DFT results

SiH₄ adsorbed on the clean m-HfO₂(1̄11) surface, adsorbed without dissociation, 0.76/nm² | r²SCAN+rVV10 (remark: at best metastable, as a reacted form is lower in r2SCAN+rVV10) | Q_Bader(adsorbate), net: 0.17 e | vacuum energy level shift on adsorption: 0.29 eV
polar o-phase (Pca21) ZrO₂ (001) film with 12 layers of metal ions and vacuum on both sides, polar c axis, 27 Å² surface cell with 2 H₂O adsorbed per face and 1 H⁺ moved from the P+ face to the P− face | r²SCAN+rVV10 (remark: not checked against measurements) | average bond length of OH coordinated to 2 cations on the negatively polarized surface: 2.20 angstrom | mean net charge from Bader analysis of OH with 2 cation neighbours on the polarisation's negative face: -0.69 e | average length of the bond from H₂O to its 1 coordinating metal ion at the negative polar termination: 2.28 angstrom | mean Bader charge on H₂O bonded to 1 cation at the negative polar face: -0.02 e
SrAu₅ in P6/mmm, J ∥ [112̄0] on (0001), single crystal, Fuchs-Sondheimer-type diffuse surfaces with p = 0 | r²SCAN + a Boltzmann size-effect model (remark: not checked against measurements; its bulk resistivity comes from a calculation that missed its lab check) | ρ_film (5 nm, 295 K): 39.3 μΩ-cm | ρ_film (10 nm, 295 K): 31.9 μΩ-cm | ρ_film (20 nm, 295 K): 27.5 μΩ-cm
interstitial O at the coincidence interface of Al-terminated θ-CuAl2(001) with Ti(0001), 1 solute per 1.08 nm², 3:15 surface unit cell match, twist angle 15°, Ti strain 0.1% and -3.6% | r2SCAN (remark: this method missed its lab check; an idealized interface, with no sites tried inside the Ti; the partner has distorted; the host has moments that may be an artifact; the interface was relaxed in a higher electronic state; the fracture surfaces are metastable; the conductor would break within itself first) | ΔW_sep per solute atom (Rice-Wang), solute on the CuAl₂ fracture surface, negative for embrittlement: 0.29 eV | ΔW_sep/A, solute on the CuAl₂ fracture surface: 0.04 J m-2
the gas-phase dissociative ionization e⁻ + S(OH)(OEt) → S(OH)⁺ + OEt + 2 e⁻ | CCSD(T)//ωB97X-D3(BJ) (remark: not checked against measurements; a structure keeps a stray imaginary mode) | thermodynamic energy threshold E_thr at 0 K: 12.22 eV
monoclinic (P21/c) Hf0.5Zr0.5O2, clamped to the polar phase's (111) plane at -1% biaxial strain, in its own lowest orientation, one quasi-random Hf16Zr16O64 cell | r²SCAN+rVV10 (remark: not checked against measurements; the monoclinic phase is strongly distorted) | min(apc, bpc, cpc): 5.056 angstrom | intermediate axis length of the pseudocubic unit cell: 5.168 angstrom | long-axis lattice parameter of the pseudocubic cell: 5.373 angstrom
isolated neutral W–Hg atom pair, lowest-energy state found, classical scattering from the repulsive branch, as a function of c.m. collision energy | scalar-relativistic PBE0 (remark: not checked against measurements) | σm at 100 eV: 5.76 Å² | σm at 300 eV: 3.77 Å² | σm at 1000 eV: 2.25 Å² | σm at 3000 eV: 1.32 Å²
monoclinic-phase HfO₂(001) capacitor with Ti₃AlC(001) electrodes, O atom (bonded to 3 Hf at 2.04 to 2.24 Å; 4.7 Å into the monoclinic HfO2(001) from the electrode's outer plane) in a stack | r²SCAN ΔSCF (remark: atoms' shifts narrowly missed their lab check; one small model of the interface; the stack's own moments are left out; the oxide's binding energies are probably too high) | O 1s BE (vs. EF, calibrated to one measured line): 531.59 eV